Calculated properties

Cu₂Ta₃ (space group P3̄m1, no. 164) by DFT-LDA -> density of states within about 0.2 eV of the Fermi level 0.709 states/eV per atom
Co₂Pt₂NiAl (space group P4mm, no. 99) by EAM (force field) (remark: doubtful: it relaxed to a cell whose proportions differ from the given one's by over 8%) -> shear modulus (Hill average) 52.90 GPa, Young's modulus (Hill average) 142.1 GPa, elastic constant C11 238.0 GPa, elastic constant C12 89.84 GPa, elastic constant C13 129.6 GPa, elastic constant C33 183.8 GPa
ordered Ga₀.₆Al₀.₄As₀.₆P₀.₄ (space group Cm, no. 8), [001]–[010] shear strain: +1.5% by HSE -> calculated band gap 2.03 eV
RuCuZnSn (space group F-43m) by HSE (remark: doubtful: differences from other cells or methods may come from unequal k-meshes, smearings or other settings; without LO-TO splitting) -> highest zone-center phonon frequency 189 cm-1